Simulation summary

cubic TiPtAl₂ [Fm3̄m, #225] / PET-OMat-S (machine-learned potential) / polycrystalline P-wave velocity: 4.854 km s⁻¹ / aggregate shear-wave velocity VS: 2.238 km s⁻¹ / Debye temperature (elastic): 303.1 K
triclinic Zn₄Al₃GaP₄O₄ [P1, #1] / DFT-PBEsol / polycrystalline P-wave velocity: 6.109 km s⁻¹ / aggregate shear-wave velocity VS: 3.159 km s⁻¹ / Debye temperature (elastic): 423.1 K